Calculated properties

compound, symmetry, system, functional, remark, ⁶⁹Ga isotropic hyperfine coupling [MHz], ⁶⁹Ga anisotropic hyperfine parameter b (A∥ = a + 2b) [MHz]
beta-Ga₂O₃, -, "substitutional calcium on the gallium site neighboring substitutional indium on the gallium site, charge +1, spin 1, on the Ga site with 6 O at a mean 2.00 Å and the Ga site with 6 O at a mean 2.00 Å, about C1 symmetry, nucleus: Ga with 4 O at 1.80 to 1.90 Å, 3.88 Å from the atom with the most spin", DFT-HSE06, the isotropic part lacks core polarization, -38.6, 0.96
3C-GaP, -, "gallium on the phosphorus site, charge +1, spin 3/2, about Td symmetry, nucleus: Ga with 3 P at 2.34 Å and 1 Ga at 2.54 Å, 2.54 Å from the atom with the most spin, mean of 4 alike", DD-PBE0 on HSE06 geometries, the ground state is unsure; the isotropic part lacks core polarization, 64.8, 22.1
wurtzite GaN, "P6₃mc, #186", "substitutional ruthenium on the gallium site, charge +2, spin 1/2, about Cs symmetry, nucleus: Ga with 4 N at 1.92 to 2.03 Å, 3.2 Å from the atom with the most spin, mean of 2 alike", DFT-HSE06, the isotropic part lacks core polarization, 6.80, 1.94
corundum (Al₂O₃), -, "substitutional fluorine on the oxygen site neighboring substitutional gallium on the aluminum site, charge 0, spin 1/2, about C1 symmetry, nucleus: Ga with 5 O at 1.93 to 2.25 Å, part of the defect and with the most spin", DD-PBE0 on HSE06 geometries, this charge is never the stable one; the isotropic part lacks core polarization, 7582, 56.8
zinc-blende GaAs, F-43m, "Ga on As's site next to N on As's site, charge +1, spin 1/2, about C1 symmetry, nucleus: Ga with 3 As at 2.43 to 2.45 Å and 1 Ga at 2.56 Å, 2.56 Å from the atom with the most spin", r2SCAN on HSE06 geometries, the isotropic part lacks core polarization; in a test radical the isotropic part was over 25% off the all-electron value, 184, 61.8